A neutral silicon-on-tin antisite defect (next to 2 Ge and 2 Si) in orthorhombic Sn₃Si₃Ge₁₀ [No. 44] (relative to the pure elements, supercell of 32 atoms) was studied in optB88-vdW (remark: doubtful: it includes the strain energy of another functional's geometry), where its defect formation energy equals 0.04 eV.
A neutral missing sulfur atom (site 2 of 2) in monoclinic Pb₅S₄Se [No. 12] (relative to the pure elements, supercell of 30 atoms) was studied in MACE-MPA-0 (machine-learned potential), where its defect formation energy equals 1.91 eV.
Within PBE, neutral copper at an interstitial site in rhombohedral Al₄C₃ (supercell of 28 atoms, under carbon-rich conditions) is found to have a defect formation energy of 3.14 eV.
A neutral missing oxygen atom (site 2 of 5) in trigonal Ba₃Sr₂Ta₂Nb₂O₁₅ [No. 156] (relative to the pure elements, supercell of 24 atoms) was studied in PBE (remark: doubtful: it includes the strain energy of another functional's geometry), where its defect formation energy equals 6.15 eV.